| crystal | symmetry | case | functional | remark | result |
|---|---|---|---|---|---|
| Rb4Ag2H3I4F5 | P1, #1 | (1-10) surface plane | r2SCAN+rVV10 | perhaps lowered by a distortion | surface energy γ 0.29 J m⁻² |
| La3Zn3As3N2 | P21/m, #11 | (021) surface plane | r2SCAN+rVV10 | - | surface energy γ 0.82 J m⁻² |
| CuPtO2 | Pmna, #53 | - | hybrid DFT (HSE06) | - | computed minimum direct energy gap 2.85 eV |
| ThSn2O6 | C2/m, #12 | - | DFT (r2SCAN) | - | volume 14.5 Å3/atom |
| BeWH4CO4 | P63mc, #186 | - | r2SCAN+rVV10 | - | crystal density 3.80 g cm⁻³; energy relative to the most stable decomposition products 33 meV atom⁻¹; cohesive energy 5.19 eV atom⁻¹ |
| Ru7PtB16 | Imm2, #44 | compare: mixture | BEEF-vdW | - | BEEF-vdW formation energy -0.190 eV atom⁻¹; formation energy uncertainty from the BEEF-vdW ensemble 0.085 eV atom⁻¹; ensemble uncertainty of the reaction energy for formation from the competing phases 13 meV atom⁻¹; ensemble fraction with E < E(competing-phase mixture) 0.00 % |
| CaYAl | P63/mmc, #194 | (211) surface plane | DFT (r2SCAN) | - | workfunction 3.20 eV |
| La3TaN4 | C2/m, #12 | - | DFT (r2SCAN) | - | volume 15.7 Å3/atom |